Si, nitrogen interstitial defect (N_i), M_tot = 1 μ_B at q = 0, M_tot = 0 μ_B at q = -1, metastable state at q = -1 by HSE06 + one-dimensional multiphonon theory (remark: such values missed their lab check badly, and real capture can be far faster) -> direct multiphonon capture cross-section at 300 K (electron capture at charge 0) 3.8e-14 cm², direct multiphonon capture cross-section at 150 K (electron capture at charge 0) 5.8e-14 cm², direct multiphonon capture cross-section at 450 K (electron capture at charge 0) 2.9e-14 cm², direct multiphonon capture coefficient at 300 K (electron capture at charge 0) 8e-07 cm³/s, activation energy of the capture cross-section near 300 K (electron capture at charge 0) -0.02 eV
ordered Ge0.25Si0.75 in P-4m2, tetragonal, ruthenium interstitial defect (Ru_i), ordered alloy by r2SCAN with HSE06 band edges (remark: a lower state may be missing; this method missed its lab check on levels) -> zero phonon line (electron capture at charge +1) 0.71 eV, relaxation energy (electron capture at charge +1) 0.04 eV, emission width at 300 K (electron capture at charge +1) 0.11 eV
the aqueous cleavage of the Si-O bond of SiF3-OAs(OH)2 (a cluster model of arsenic-doped oxide) by HF with H3O⁺, 3 further explicit waters, etchant at 1 mol/L, its parts already together, associative path by PBE0-D3(BJ)/SMD//B3LYP-D4 (remark: this method missed its lab check; the change with temperature is unreliable) -> log10 of the Eyring rate per bond in s⁻¹ (80 °C, 1 mol/L of preassociated etchant) 6.2
rock salt-type AlN:Y (50% of cations), fully relaxed, single Al24Y24N48 SQS by DFT (PBEsol) (remark: the same calculation in r2SCAN+rVV10 missed its lab check) -> energy relative to the wurtzite phase 153.5 meV per formula unit
self-trapped holes (a peroxide at charge +2) in amorphous InGaZnO4 of low density (5.24 g/cm³) by HSE06 (relaxed in HSE06) (remark: a learned potential made the glass; not checked against measurements, and a related check on crystals missed) -> standard deviation over sites at the top of the valence band of the transition level (+2/0) 0.20 eV, standard deviation over sites at the top of the valence band of the transition level (+2/+1) 0.35 eV, standard deviation over sites at the top of the valence band of the transition level (+1/0) 0.21 eV, standard deviation over sites at the top of the valence band of the transition level above valence band (+2/0) 0.16 eV, standard deviation over sites at the top of the valence band of the transition level above valence band (+2/+1) 0.34 eV, standard deviation over sites at the top of the valence band of the transition level above valence band (+1/0) 0.17 eV
Mn–Re pair (neutral atoms, isolated), lowest-energy state found, with respect to the isolated atoms by scalar-relativistic PBE0 (remark: not checked against measurements) -> interaction energy (0.3 Å apart) 10304.2 eV, interaction energy (0.35 Å apart) 6842.5 eV, interaction energy (0.4 Å apart) 4636.1 eV, interaction energy (0.45 Å apart) 3228.4 eV, interaction energy (0.5 Å apart) 2311.6 eV, interaction energy (0.6 Å apart) 1250.2 eV
a-InGaZnO (In:Ga:Zn = 3:1:2), O atom (bonded to 3 In and 1 Zn; 3.21 Å from the defect) at interstitial H (charge +1; as a hydroxyl; nearest metals Zn at 2.3 Å, Ga at 2.4 Å, Zn at 2.7 Å, In at 2.8 Å and Ga at 2.9 Å) by LAK on r2SCAN geometries (remark: such values missed their lab check; a learned potential made the glass) -> quadrupole coupling C_Q of ¹⁷O 1.98 MHz
formation of the SnCl2I⁺/Cl⁻ ion pair in electron collisions with free SnCl3I molecules by ωB97M-V//ωB97X-D3(BJ) (remark: not checked against measurements) -> thermochemical threshold energy at 0 K 8.21 eV
a free-standing (010) film of 8 cation layers cut from polar orthorhombic (Pca21) ZrO2, polar axis c, with 2 × (O replaced by 2 F) on each face per 27 Å² cell by r2SCAN+rVV10 (remark: not checked against measurements) -> mean cation Bader charge in cation layer 1 (counted from the surface, mean of both faces) 2.78 e, mean cation Bader charge in cation layer 2 (counted from the surface, mean of both faces) 2.69 e, mean cation Bader charge in cation layer 3 (counted from the surface, mean of both faces) 2.68 e, mean cation Bader charge in cation layer 4 (counted from the surface, mean of both faces) 2.68 e
Al(CH3)Cl2 adsorbate on Rh(111) by detailed balance with unit sticking on RPBE//rev-vdW-DF2 (remark: the same calculation in rev-vdW-DF2 missed its lab check on binding energies) -> log10 of the desorption rate constant in s⁻¹ (200 °C) 8.8, log10 of the desorption rate constant in s⁻¹ (300 °C) 10.2, log10 of the desorption rate constant in s⁻¹ (400 °C) 11.1
P42/nmc tetragonal HfO2, Tb on 12.5% of cation sites, compensating O vacancies on 3.12% of O sites, fully relaxed, single Hf28Tb4O62 SQS by HSE06 hybrid DFT (remark: not checked against measurements; the tetragonal cell is distorted, and is tetragonal only on average) -> shortest edge of the pseudocubic cell 5.124 Å, middle edge of the pseudocubic cell 5.128 Å, longest edge of the pseudocubic cell 5.146 Å
Ru(0001)-p(2×2)-O (θ = 1/4, hcp sites), F atom (bonded to C; one of 6 alike) of intact adsorbed hexafluoroacetylacetone (enol), adsorbed at an areal density of 0.99/nm² by r2SCAN ΔSCF on r2SCAN+rVV10 geometries (remark: not checked against measurements) -> core-level F 1s binding-energy shift (relative to F bonded to C in gaseous Hhfac, 1.34 Å from its heavy neighbour, after adding the adsorbate-free surface's work function) -1.99 eV, initial-state part of the F 1s shift (relative to F bonded to C in gaseous Hhfac, 1.34 Å from its heavy neighbour, after adding the adsorbate-free surface's work function) -0.11 eV, final-state (screening) part of the F 1s shift (relative to F bonded to C in gaseous Hhfac, 1.34 Å from its heavy neighbour, after adding the adsorbate-free surface's work function) -1.88 eV